DFT results

Compound, Symmetry, Method, Result
LuFeH5, Cmcm, r²SCAN, volume 7.3 Å³ per atom
NiRuAs4, "P2/m, No. 10", r²SCAN, elastic constant (C44) 69.2 GPa; elastic constant (C55) 123 GPa; elastic constant (C66) 115 GPa; elastic constant (C15) -6.3 GPa; elastic constant (C25) 1.3 GPa; elastic constant (C35) 7.5 GPa
Zr4PTe5, "C2/m, No. 12", r²SCAN+rVV10, mean interband ε2 from 800 to 2500 nm 12
CeRhSi, "Pnma, No. 62", r²SCAN, electron density of states mass 9.4 m_e; effective density of conduction states at 300 K 7.2e+20 per cm³; distance to the next conduction band of its spin 0.00 eV; hole mass 3.3 m_e; hole density of states mass 9.1 m_e; effective density of valence states at 300 K 6.9e+20 per cm³
Ce2VZnAs2O2, "P-4m2, No. 115", r²SCAN, volume 18.2 Å³ per atom
WFe2Zn, "Fm-3m, No. 225", r²SCAN, absorption of a small sphere in water (400 to 700 nm) 9.8 μm²/μm³; absorption of a small sphere in water (700 to 1350 nm) 3.9 μm²/μm³
CrRhTaO6, "P42nm, No. 102", r²SCAN+U, net magnetic moment 0.22 μB per atom
Ca2Ag2In, "P4/mbm, No. 127", r²SCAN, width of hyperbolic range 0.00 eV; mean interband ε2 from 800 to 2500 nm 31
NiPt5, "P-62m, No. 189", r²SCAN, "sizes of spin moments (with spin-orbit coupling, Ni) 1.09 μB; net spin moment (with spin-orbit coupling) 2.47 μB per formula unit"
PtAu2Bi4, "Cmmm, No. 65", r²SCAN+rVV10, unscreened plasma energy of free electrons 4.95 eV; least unscreened plasma energy over polarisations 4.00 eV; lowest plasmon 11.25 eV; plasmonic quality −ε1/ε2 at 633 nm 0.18; sunlight absorbed by an opaque piece 37 %; daylight through a 10 nm film 24 %
Ti2Ta4Ge3C3, "C2/c, No. 15", r²SCAN, field gradient Vzz (Ti) -0.32 ×10²¹ V/m²; field gradient's asymmetry (Ti) 0.58; quadrupole coupling size (Ti) 1.91 MHz; highest NQR line (Ti) 0.394 MHz
Sc3Pt2Zn9, Immm, r²SCAN, reflectance (450 nm) 47 %; reflectance (550 nm) 59 %; reflectance (633 nm) 62 %; reflectance (650 nm) 63 %